Calculated properties

crystal; symmetry; case; theory; remark; result
Fm-3m Pt(111) on P63/m Nb3Te4(11-20), fit 2; -; -; r2SCAN+rVV10; -; "ideal work of separation 1.99 J/m2; minimum atom–atom distance between film and substrate 2.50 angstrom; Φ(Pt) − Φ(Nb₃Te₄) 1.26 eV"
Fm-3m ScN(100) on Fm-3m NaF(100); -; -; r2SCAN+rVV10 with HSE06 band edges; -; "valence band offset (ScN relative to NaF) 6.12 eV; conduction band offset (ScN relative to NaF) -1.79 eV"
PtSi(011) [Pnma] on top of NbRu(110) [P4/mmm]; -; -; r2SCAN+rVV10; -; "ideal work of separation 4.06 J/m2; minimum atom–atom distance between film and substrate 2.28 angstrom; Φ(PtSi) − Φ(NbRu) 0.546 eV"
P-3m1 Mg3Nb6O11(0001) on R-3 CrCl3(0001); -; -; r2SCAN+rVV10 with HSE06 band edges; -; "valence band offset (Mg₃Nb₆O₁₁ relative to CrCl₃) 2.49 eV; conduction band offset (Mg₃Nb₆O₁₁ relative to CrCl₃) -0.243 eV"
triclinic BiIn₄Sb₃O₁₆; P-1, #2; -; r²SCAN; -; formation enthalpy -1.6 eV/atom
HfO₂(101) [P4₂/nmc] on top of SrAu₂O₄(100) [I4₁/a]; -; -; r2SCAN+rVV10 with HSE06 band edges; -; "valence band offset (HfO₂ relative to SrAu₂O₄) -0.883 eV; conduction band offset (HfO₂ relative to SrAu₂O₄) 2.29 eV"
RbH(110) [Fm-3m] on top of ZrOS(110) [P2₁3], coincidence cell 2; -; -; r2SCAN+rVV10; -; "ideal work of separation 1.36 J/m2; minimum atom–atom distance between film and substrate 1.97 angstrom; interfacial dipole energy -3.34 eV"
KBr(110) [Fm-3m] on top of InSb(110) [F-43m], coincidence cell 2; -; -; r2SCAN+rVV10 with HSE06 band edges; -; "valence band offset (KBr relative to InSb) -3.35 eV; conduction band offset (KBr relative to InSb) 2.07 eV"
film of Cu(111) [Fm-3m] on BaHCl(001) [P4/nmm]; -; -; r2SCAN+rVV10 with HSE06 band edges; this method failed a lab check: a barrier's change between two metals on one substrate; "electron barrier height 2.02 eV; hole barrier height 2.42 eV"
monoclinic PbHg₃CdZn₄Sn₃O₁₆; P2, #3; -; HSE; -; computed band gap E_g 1.2 eV
ZnS(110) [F-43m] on top of MgH₂(110) [P4₂/mnm], coincidence cell 2; -; -; r2SCAN+rVV10 with HSE06 band edges; -; "valence band offset (ZnS relative to MgH₂) 1.31 eV; conduction band offset (ZnS relative to MgH₂) -0.161 eV"
P63/mmc MoS2(0001) on F-43m CdTe(111)A, fit 2; -; -; r2SCAN+rVV10 with HSE06 band edges; -; "valence band offset (MoS₂ relative to CdTe) -0.608 eV; conduction band offset (MoS₂ relative to CdTe) -0.453 eV"
Zr(10-11) [P6₃/mmc] on top of AlSb(110) [F-43m]; -; -; r2SCAN+rVV10; -; "minimum atom–atom distance between film and substrate 2.82 angstrom; interfacial dipole energy -0.586 eV"
tetragonal BeZn₂P₂; P4₂/nmc, #137; light: sun, lifetime: 1, gap: HSE06, bands: semilocal; a photovoltaic cell's simulation (drift-diffusion, with HSE06's gap and AMSET on r2SCAN's bands); -; "photovoltaic efficiency η in sunlight 8.6 %; open-circuit photovoltage under sunlight 0.76 V; short-circuit current density J_sc normalized to solar irradiance 151 mA/W; fill factor under solar illumination 75 %"
α-PbO2-type SnO2; Pbcn; -; r²SCAN; -; magnetic moment 0.0 μB per atom
film of Co₂FeAl(111) [Fm-3m] on Al₂O₃(0001) [R-3c]; -; -; r2SCAN+rVV10 with HSE06 band edges; this method failed a lab check: a barrier's change between two metals on one substrate; "electron barrier height 4.46 eV; hole barrier height 3.74 eV"
In0.75Al0.25As/In0.375Al0.4375Ga0.1875As0.75Sb0.25 on In0.75Al0.25As(001); -; -; HSE06 + SOC; -; "conduction band offset (In₀.₃₇₅Al₀.₄₃₇₅Ga₀.₁₈₇₅As₀.₇₅Sb₀.₂₅ relative to In₀.₇₅Al₀.₂₅As) 0.328 eV; valence band offset (In₀.₇₅Al₀.₂₅As relative to In₀.₃₇₅Al₀.₄₃₇₅Ga₀.₁₈₇₅As₀.₇₅Sb₀.₂₅) -0.181 eV; computed bandgap of In₀.₇₅Al₀.₂₅As 0.851 eV; computed bandgap of In₀.₃₇₅Al₀.₄₃₇₅Ga₀.₁₈₇₅As₀.₇₅Sb₀.₂₅ 0.998 eV"
CdCl₂(0001) [R-3m] on top of Ta₃N₅(001) [Cmcm]; -; -; r2SCAN+rVV10 with HSE06 band edges; -; "valence band offset (CdCl₂ relative to Ta₃N₅) -4.02 eV; conduction band offset (CdCl₂ relative to Ta₃N₅) -1.39 eV"
NiGe/BAs(001) interface; -; -; r²SCAN; -; interface energy per unit area 1.04 J/m2
Na₂O(111) [Fm-3m] on top of Ba₃As₂O₈(0001) [R-3m]; -; -; r2SCAN+rVV10; -; "ideal work of separation 0.701 J/m2; minimum atom–atom distance between film and substrate 2.23 angstrom; interfacial dipole energy -0.770 eV"
Y₂MoO₆(010) [C2/c] on top of WS₂(0001) [P6₃/mmc]; -; -; r2SCAN+rVV10; -; "ideal work of separation 0.319 J/m2; minimum atom–atom distance between film and substrate 2.94 angstrom; interfacial dipole energy 0.148 eV"
Pb₃O₄(100) [Pbam] on top of SrGd₂O₄(001) [Pnma], coincidence cell 2; -; -; r2SCAN+rVV10; -; "ideal work of separation 1.64 J/m2; minimum atom–atom distance between film and substrate 2.29 angstrom; interfacial dipole energy 0.904 eV"
orthorhombic Y₂Cu₃Ga; Fmmm, #69; -; r2SCAN+rVV10; -; "r2SCAN+rVV10 work of adhesion W_ad with Al(001) 2.64 J/m2; wetting ratio with the aluminum (001) surface calculated using r2SCAN with the rVV10 van der Waals correction 1.08"
Bi/Si(110) interface; -; -; r²SCAN; -; interface energy per unit area 0.643 J/m2
SrO(100) [Fm-3m] on top of LiRhO₂(0001) [R-3m]; -; -; r2SCAN+rVV10 with HSE06 band edges; -; "valence band offset (SrO relative to LiRhO₂) -0.266 eV; conduction band offset (SrO relative to LiRhO₂) 1.13 eV"
KNbO₃(010) [Amm2] on top of LaGaO₃(100) [Pnma]; -; -; r2SCAN+rVV10 with HSE06 band edges; -; "valence band offset (KNbO₃ relative to LaGaO₃) -0.160 eV; conduction band offset (KNbO₃ relative to LaGaO₃) -2.37 eV"
Ga(001) [Cmce] on top of SnSe₂(0001) [P-3m1]; -; -; r2SCAN+rVV10; this method failed a lab check: work of separation; ideal work of separation 0.648 J/m2
monoclinic HfTa₃Ni₃Al₅; Cm, #8; -; GGA-PBEsol; -; formation enthalpy -0.5 eV/atom
monolayer antimonene on Tl(0001); -; -; r2SCAN+rVV10 with HSE06 band edges; this method failed a lab check: a barrier's change between two contacts, against spectra; "electron barrier height 0.535 eV; hole barrier height 0.935 eV"
Ag(111) on top of TiN(001); -; -; r2SCAN+rVV10; -; "ideal work of separation 1.40 J/m2; work of adhesion (capped at twice the metal surface energy) 1.40 J/m2; θ_c 82.6 °; metal–substrate distance 2.75 angstrom"
HfO₂(110) [Pca2₁] on top of AlAs(110) [F-43m]; -; -; r2SCAN+rVV10 with HSE06 band edges; -; "valence band offset (HfO₂ relative to AlAs) -3.97 eV; conduction band offset (HfO₂ relative to AlAs) 0.0922 eV"
P6/mmm LaZn5(11-21) on F-43m BAs(110); -; -; r2SCAN+rVV10 with HSE06 band edges; this method failed a lab check: a barrier's change between two metals on one substrate; "electron barrier height 1.48 eV; hole barrier height 0.269 eV"